α-cristobalite SiO2(101) with a single-silanol density of 4.9 nm⁻², band of the O-H stretch of OH bonded to Si (3 modes per cell) at the reacting site before the step O-H* + Hf(OMe)4 → O-Hf(OMe)3* + MeOH, cell area 1.6 nm²
functional: r2SCAN+rVV10
mean bond distance of the stretching bonds: 0.964 Å
bond-projected interatomic force constant in Cartesian coordinates: 48.9 eV/Å²

adsorbate-free Mo (110) facet, surface Mo atom (bonded to 10 Mo, and to N and Hf of the adsorbate; 0.2 Å above the adsorbate-free surface's top heavy atom) beside the adsorbed product of the step Hf(NMe2)4 → Hf(NMe2)3* + NMe2*, surface coverage 0.89 nm⁻²
functional: RPBE ΔSCF on r2SCAN+rVV10 geometries
remark: its lab check passed, but had no case like this; the product may have lower forms
BE(Mo 3d5/2) relative to the Fermi edge with single-line experimental calibration: 227.84 eV
Mo 3d5/2 CLS relative to the substrate component: -0.06 eV

InGaZnO4 quenched into the amorphous state at 270 K ps⁻¹, Zn atom (bonded to 4 O at 1.85 to 2.09 Å), undefected host, quenched structure no. 2
functional: LAK on r2SCAN geometries
remark: such values missed their lab check; a learned potential made the glass
zinc-67 quadrupolar coupling C_Q: -38.1 MHz

CCHCHO* on Ru(0001)
functional: RPBE//rev-vdW-DF2
remark: the same calculation in rev-vdW-DF2 missed its lab check
formation energy w.r.t. CH4(g) + H2O(g) + H2(g): 4.00 eV

hydroxylated m-HfO2(-111) (2.3 terminal OH and 2.3 μ-OH per nm²), band of the bend of OH bonded to two Hf and Mo (the lower in wavenumber of 2 such; one mode per cell) at the reacting site after the step Mo(CO)6 → Mo(CO)5* + CO, cell area 1.3 nm²
functional: DFT (PBEsol)
remark: not checked against measurements; the product may have lower forms
IR intensity per cell with the field normal to the surface: 2.3 km/mol

Si (No. 227), fully relaxed (110)[001] shear deformation
functional: DFT (r2SCAN)
stored elastic energy under 1.4% shear deformation: 1.0 meV/atom
stored elastic energy under 3.5% shear deformation: 6.3 meV/atom
stored elastic energy under 7% shear deformation: 25.4 meV/atom
stored elastic energy under 10.5% shear deformation: 57.3 meV/atom
stored elastic energy under 14% shear deformation: 101.7 meV/atom
stored elastic energy under 17.5% shear deformation: 158.0 meV/atom